DFT results

Task: estimate the LDA on r²SCAN+rVV10 geometries result for P in place of N at the 180° domain wall on (21-30) in wurtzite AlN (an IDB* with a kink every 2½ cells, whose step moves those kinks, charge 0, one defect per 82 Å² of wall) (remark: not checked against measurements; a deeper place may be missing).
Answer: Eb to the domain wall (positive if attractive) 0.051 eV

Q: What does r²SCAN+rVV10 give for substitutional F_O at the 180° domain boundary on (100) in tetragonal PbTiO3 (a and b fixed to the SrTiO3 lattice, q = +1, defect site (0.5, 0.5, 0) in the paraelectric reference cell, 65 Å² of wall per defect) (remark: not checked against measurements; uncorrected for its images' field, which can attract the wall)?
A: The Eb to the domain wall (positive if attractive) is 0.161 eV and the absolute value of the defect energy difference between the two domains is 0.001 eV.